First-principles data

| Crystal | Symmetry | System | Functional | Remark | Result |
|---|---|---|---|---|---|
| m-HfO2 | - | sulfur-for-oxygen substitution, on the O site with 3 Hf neighbours at a mean 2.08 Å, net spin 0 μB at charge +6 and 1 μB at charge +5, in a metastable form at charge +5 | DFT-r2SCAN | it has rearranged away from the named sites; the same atoms are lower as another defect; one charge is never the lowest (negative U); an unsure charge correction; the carrier changes its orbital on the way; the host also self-traps holes; such barriers missed their lab check, and real ones can be far lower | classical capture barrier from the configuration-coordinate curves (hole capture at charge +5) 0.06 eV; Marcus capture barrier (hole capture at charge +5) 0.00 eV |
| polar orthorhombic (Pca21) HfO2 with uncompensated vacancies on 1.56% of the O sites | - | stress-free, Hf32O63 cell, single domain, axis 1 the long one and 3 along the polarization as counted from fluorite | DFT-PBEsol | not checked against measurements | piezoelectric constant d33 -2.6 pm/V; piezoelectric constant d31 -2.2 pm/V; piezoelectric constant d32 -1.8 pm/V; piezoelectric constant d15 -2.3 pm/V; piezoelectric constant d24 7.5 pm/V; piezoelectric constant d33,f of a clamped film (along c) -3.88 pm/V |
| the aqueous cleavage of the B-N bond of B(OH)2-NHB(NH2)2 (a cluster model of boron nitride) by H3PO4 | - | 3 further explicit waters, etchant at 1 mol/L, associative path | ωB97M-V/SMD//B3LYP-D4 | this method missed its lab check | Gibbs energy of the reactant complex relative to the separated reactants (25 °C) 4.2 kJ/mol; Gibbs energy of the first transition state relative to the separated reactants (B-O forms, 25 °C) 37.0 kJ/mol; Gibbs energy of the first intermediate relative to the separated reactants (adduct, 25 °C) 23.9 kJ/mol; Gibbs energy of the second transition state relative to the separated reactants (H transfer, 25 °C) 33.7 kJ/mol; Gibbs energy of the second intermediate relative to the separated reactants (adduct, 25 °C) -0.2 kJ/mol; Gibbs energy of the third transition state relative to the separated reactants (B-N breaks, 25 °C) 20.2 kJ/mol |
| SiH3CH3(ads) → SiH2CH3(ads) + H(ads) on HfSi(210) (Si termination, b < c < a setting) | - | - | optB88-vdW//rev-vdW-DF2 | the same calculation in rev-vdW-DF2 missed its lab check | activation barrier from the adsorbed reactant 0.21 eV; energy of the transition state relative to the gas-phase reactant -0.99 eV |
| CH2C(CH)OH adsorbed on Pt(111) | - | - | optB88-vdW//rev-vdW-DF2 | the same calculation in rev-vdW-DF2 missed its lab check | formation energy (against CH4(g), H2O(g) and H2(g)) 2.76 eV |
| clean (110) surface of molybdenum | - | O atom (in Cl3MoO; bonded to Mo) of the adsorbed product of the step MoOCl4 → MoOCl3* + Cl*, coverage 0.89 per nm² | RPBE ΔSCF on r²SCAN+rVV10 geometries | not checked against measurements; the product may have lower forms | core-level O 1s binding-energy shift (relative to O bonded to Mo in gaseous MoOCl4, after adding the adsorbate-free surface's work function) -4.90 eV |
| SiO2 | P3121 | α-quartz structure, in compression along [10-10], other stresses relaxed | DFT-PBEsol | - | true compressive stress (at 22.9% compressive strain) 24.2 GPa; true compressive stress (at 24% compressive strain) 23.5 GPa; true compressive stress (at 26% compressive strain) 19.7 GPa |
| B in an interstitial site at the commensurate MoSi2(110)/TiN(111) interface, MoSi2 in its tetragonal form and TiN with N termination | - | one solute atom per 0.71 nm², matched at 4:9 surface cells, rotated by 0.1°, TiN strained by 0.9% and 0.6% | DFT-r2SCAN | not checked against measurements; an idealized interface, with no sites tried inside the TiN; the fracture surfaces are metastable | free-surface segregation energy from an interstitial site in bulk MoSi2 (negative if bound) (solute on the TiN fracture surface) -3.93 eV |
| zinc-blende AlP | F-43m | molybdenum-for-aluminum substitution, charge +1, 2 unpaired electrons | DFT-HSE06 | - | distance from Mo to P (the 4 nearest P) 2.38 Å; stretching force constant between Mo and P (the 4 nearest P) 9.2 eV/Å² |
| lanthanum atom replacing molybdenum in a free-standing 2H-MoS2 monolayer | - | - | r²SCAN+rVV10 + spin-orbit coupling | such values missed their lab check | transition level above valence band (-1/-2) 1.78 eV; transition level below conduction band (-1/-2) -0.05 eV; transition level relative to the vacuum level (-1/-2) -4.35 eV |
| gas-phase dissociative ionization e⁻ + SiMe(NH2)3 → SiMe(NH2)2 + NH2⁺ + 2 e⁻ | - | - | CCSD(T)//ωB97X-D3(BJ) | not checked against measurements | thermochemical threshold energy at 0 K 15.92 eV |
| bond scission of adsorbed CH3C(C)CH2 that gives CH3C(C)CH* and H* on nickel (111) | - | - | RPBE//rev-vdW-DF2 | not checked against measurements | reaction energy (each species adsorbed separately) -0.03 eV |